bare rutile TiO2(110), ordered monolayer of the alcohol C18H38O (R-OH → RO* + H*, R = octadecyl, H* on a surface anion)
functional: BEEF-vdW on rev-vdW-DF2 geometries
remark: not checked against measurements; sensitive to the slab's thickness; a small difference, which magnifies errors; at one density or more, not every molecule is bonded to the surface; at one density or more, protons moved, so the layer isn't quite the equation's product
differential reaction energy per molecule from 3.49 to 5.23 molecules/nm² (negative = favorable): -1.7 eV

bare Pt(111), ordered monolayer of the phosphonic acid C10H6F17O3P (R-PO(OH)2 → RPO3H* + ½ H2, R = 1H,1H,2H,2H-perfluorodecyl)
functional: BEEF-vdW on rev-vdW-DF2 geometries
remark: not checked against measurements; a small difference, which magnifies errors
differential reaction energy per molecule from 2.50 to 3.00 molecules/nm² (negative = favorable): -1.5 eV
differential reaction energy per molecule from 3.00 to 3.75 molecules/nm² (negative = favorable): -0.7 eV